The reaction Si2H6(g) + H* → SiH3* + SiH4(g) (exchange with a surface group; the molecule's Si atom gives one of its own H atoms to the leaving group, and takes the surface's) at a surface Ge atom next to Si on Si(001)-(2×1)-H surface (2.36 nm² surface cell) was studied in transition-state theory on HSE06-D3(BJ)//r2SCAN+rVV10 (remark: not checked against measurements; a higher saddle may lie on the way), where its log10 of the surface reaction rate constant in s⁻¹, starting from the adsorbed state, at 800 °C equals 4.2 and its log10 of the surface reaction rate constant in s⁻¹, starting from the adsorbed state, at 1000 °C equals 5.6.
The ligand transfer O* + COCl2 → O-COCl* + Cl*, which hands Cl to a top Zn atom (originally bonded to 3 O) on clean (10-10)-oriented slab of wurtzite ZnO (1.34 nm² surface cell) was studied in transition-state theory on ωB97M-V//r2SCAN+rVV10 (remark: not checked against measurements), where its log10 of the surface reaction rate constant in s⁻¹ at 150 °C, from the adsorbed state equals 10.9, its log10 of the surface reaction rate constant in s⁻¹ at 250 °C, from the adsorbed state equals 11.1 and its log10 of the surface reaction rate constant in s⁻¹ at 350 °C, from the adsorbed state equals 11.2.
The reaction NH2* + H* → NH3(g) (recombinative desorption) at two neighbouring top atoms (Sc-NH2 and Ga-H) on H/GaN(0001), with the reaction site excluded from the H coverage (θ(H) = 3/4, in-plane cell area 1.05 nm²) was studied in transition-state theory on ωB97M-V//r2SCAN+rVV10 (remark: r2SCAN+rVV10 missed its lab check on barriers; the products lie above the transition state; the surface rearranged as it relaxed), where its log k (base 10, s⁻¹), 700 °C equals 1.2, its log k (base 10, s⁻¹), 900 °C equals 3.4 and its log k (base 10, s⁻¹), 1100 °C equals 5.0.
The reaction Si2H6(g) → Si2H5* + H* (dissociative adsorption) at the two atoms of one dimer (bare Si and bare Si) on adsorbate-free 2×1-reconstructed Si(001) surface in a 4-dimer simulation cell (1.18 nm² surface cell) was studied in transition-state theory on r2SCAN+rVV10 (remark: this method missed its lab check on barriers), where its log10 of the surface reaction rate constant in s⁻¹, starting from the adsorbed state, at 800 °C equals 11.6 and its log10 of the surface reaction rate constant in s⁻¹, starting from the adsorbed state, at 1000 °C equals 11.6.
Within transition-state theory on r2SCAN+rVV10, the reaction Sn-O-H* + HfCl4 → Sn-O-HfCl3* + HCl (next cycle's ligand exchange; following O-H* + SnCl4 → O-SnCl3* + HCl and then O-SnCl3* + H2O → O-SnCl2(OH)* + HCl and then O-SnCl2(OH)* + H2O → O-SnCl(OH)2* + HCl and then O-SnCl(OH)2* + H2O → O-Sn(OH)3* + HCl; the grafted Sn is bonded to one O and one OH of the surface) on silanol-terminated SiO2(101) in the α-cristobalite structure, αOH = 4.9 OH/nm² (single silanols only) (1.63 nm² surface cell) (remark: this method missed its lab check on barriers; a lower path may exist; the products lie above the transition state) is found to have a log10 of the surface reaction rate constant in s⁻¹, starting from the adsorbed state, at 100 °C of 0.3, a log10 of the surface reaction rate constant in s⁻¹, starting from the adsorbed state, at 200 °C of 3.2, a log10 of the surface reaction rate constant in s⁻¹, starting from the adsorbed state, at 300 °C of 5.0 and a log10 of the surface reaction rate constant in s⁻¹, starting from the adsorbed state, at 400 °C of 6.3.
The reaction Cl* + H* → HCl(g) (recombinative desorption) with one atom from each of two neighbouring top atoms that aren't dimerised (GeH-Cl and GeH-H) on otherwise H-covered Ge(001)-2×1 (2.56 nm² cell) was studied in transition-state theory on RPBE//r2SCAN+rVV10 (remark: r2SCAN+rVV10 missed its lab check on barriers; a lower path may exist), where its log k (base 10, s⁻¹), 300 °C equals -0.8, its log k (base 10, s⁻¹), 400 °C equals 1.3 and its log k (base 10, s⁻¹), 500 °C equals 2.8.
The reaction SiH3* + H* → SiH2* + H2(g) (elimination from an adsorbed fragment; the group's H leaves with the other site's H, and its Si atom bonds to that site) at an atom of a step's edge and the lower terrace's nearest (C-SiH3 and Si-H) on 4H-SiC(0001) with single-bilayer steps and hydrogen passivation everywhere but the reaction site (2.62 nm² surface cell) was studied in transition-state theory on ωB97M-V//r2SCAN+rVV10 (remark: not checked against measurements; a lower path may exist), where its log10(k/s⁻¹) from the start of the reaction path at 1100 °C equals 1.3, its log10(k/s⁻¹) from the start of the reaction path at 1350 °C equals 3.1 and its log10(k/s⁻¹) from the start of the reaction path at 1600 °C equals 4.4.
The reaction N-H* + AlCl3 → N-AlCl2* + HCl (first ligand exchange) on β-Si3N4(0001) with 6.0 NH2 and 6.0 NH per nm² (1.50 nm² cell) was studied in transition-state theory on ωB97M-V//r2SCAN+rVV10 (remark: r2SCAN+rVV10 missed its lab check on barriers; the products lie above the transition state; the saddle may be that of another motion), where its log10 of the surface reaction rate constant in s⁻¹, starting from the adsorbed state, at 100 °C equals -4.3, its log10 of the surface reaction rate constant in s⁻¹, starting from the adsorbed state, at 200 °C equals -0.6, its log10 of the surface reaction rate constant in s⁻¹, starting from the adsorbed state, at 300 °C equals 1.8 and its log10 of the surface reaction rate constant in s⁻¹, starting from the adsorbed state, at 400 °C equals 3.5.
The reaction O-H* + O-Hf(C5H5)(NMe2)2* → (O)2Hf(C5H5)(NMe2)* + HNMe2 (later ligand exchange; following O-H* + HfCp(NMe2)3 → O-Hf(C5H5)(NMe2)2* + HNMe2; the grafted Hf is bonded to two O and one OH of the surface) on hydroxylated monoclinic ZrO2(001) surface with a bridging OH density of 7.5 nm⁻² (1.07 nm² surface cell) was studied in transition-state theory on r2SCAN+rVV10 (remark: this method missed its lab check on barriers; the products lie above the transition state), where its log k (base 10, s⁻¹), 100 °C equals 8.5, its log k (base 10, s⁻¹), 200 °C equals 9.4, its log k (base 10, s⁻¹), 300 °C equals 10.0 and its log k (base 10, s⁻¹), 400 °C equals 10.4.
Within transition-state theory on rev-vdW-DF2//r2SCAN+rVV10, the etch step *RhCl + *Cl → RhCl2(g) (the Rh is an adatom, and takes Cl from the terrace) on Rh(111) at a terrace loading of 1.0 Cl/nm² (0.99 nm² surface cell) (remark: not checked against measurements; a higher saddle may lie on the way; its electronic state is in doubt; r2SCAN+rVV10's magnetism here may be an artefact; the products lie above the transition state) is found to have a base-10 logarithm of the rate constant over the barrier, in s⁻¹, at 25 °C of 11.1, a base-10 logarithm of the rate constant over the barrier, in s⁻¹, at 250 °C of 11.8 and a base-10 logarithm of the rate constant over the barrier, in s⁻¹, at 600 °C of 12.1.
The ligand transfer F* + AlCl(CH3)2 → Cl* + AlF(CH3)2, which hands Cl to a top Ca atom (originally bonded to 7 F) on CaF2(111) facet (1.52 nm² surface cell) was studied in transition-state theory on ωB97M-V//r2SCAN+rVV10 (remark: r2SCAN+rVV10 missed its lab check on barriers; a higher saddle may lie on the way; a lower path may exist; the products lie above the transition state), where its log10 of the surface reaction rate constant in s⁻¹ at 150 °C, from the adsorbed state equals 1.8, its log10 of the surface reaction rate constant in s⁻¹ at 250 °C, from the adsorbed state equals 3.9 and its log10 of the surface reaction rate constant in s⁻¹ at 350 °C, from the adsorbed state equals 5.3.
Within transition-state theory on rev-vdW-DF2//r2SCAN+rVV10, the ligand transfer O* + NbF5 → O-NbF4* + F*, which hands F to a top Hf atom (originally bonded to 6 O) on clean monoclinic HfO2(-111) surface (1.31 nm² surface cell) (remark: not checked against measurements; a higher saddle may lie on the way) is found to have a log10 of the surface reaction rate constant in s⁻¹ at 150 °C, from the adsorbed state of 7.1, a log10 of the surface reaction rate constant in s⁻¹ at 250 °C, from the adsorbed state of 8.1 and a log10 of the surface reaction rate constant in s⁻¹ at 350 °C, from the adsorbed state of 8.8.
Within transition-state theory on rev-vdW-DF2//r2SCAN+rVV10, the etch step *MoO2 + *O → MoO3(g) (the Mo is an adatom, and takes O from the terrace) on Mo(110) at a terrace loading of 3.6 O/nm² (1.12 nm² surface cell) (remark: not checked against measurements; a lower path may exist; its electronic state is in doubt; the products lie above the transition state) is found to have a base-10 logarithm of the rate constant over the barrier, in s⁻¹, at 25 °C of -8.5, a base-10 logarithm of the rate constant over the barrier, in s⁻¹, at 250 °C of 0.8 and a base-10 logarithm of the rate constant over the barrier, in s⁻¹, at 600 °C of 5.8.
The reaction H* + H* → H2(g) (recombinative desorption) at an adatom and the nearest rest atom (N-H and In-H) on H-terminated InN(0001)-(2×2) with N adatoms (1.30 nm² surface cell) was studied in transition-state theory on HSE06-D3(BJ)//r2SCAN+rVV10 (remark: r2SCAN+rVV10 missed its lab check on barriers), where its log k (base 10, s⁻¹), 400 °C equals -7.8, its log k (base 10, s⁻¹), 550 °C equals -3.9 and its log k (base 10, s⁻¹), 700 °C equals -1.2.
The ligand transfer F* + AlCl(CH3)2 → Cl* + AlF(CH3)2, which hands Cl to a top Ga atom (originally bonded to 3 F and 2 O; already with 2 Cl in place of as many F) on (010) surface of fluorinated β-Ga2O3, 11.6 F atoms/nm² (1.37 nm² surface cell) was studied in transition-state theory on ωB97M-V//r2SCAN+rVV10 (remark: r2SCAN+rVV10 missed its lab check on barriers; a higher saddle may lie on the way; the products lie above the transition state; the surface is metastable, as it has a lower form), where its log10 of the surface reaction rate constant in s⁻¹ at 150 °C, from the adsorbed state equals 3.8, its log10 of the surface reaction rate constant in s⁻¹ at 250 °C, from the adsorbed state equals 5.3 and its log10 of the surface reaction rate constant in s⁻¹ at 350 °C, from the adsorbed state equals 6.4.